Calculated properties

crystal	symmetry	method	V/N [Å³ per atom]
ordered Hf0.5Zr0.5NbN2	Pmmm	DFT (PBE)	11.3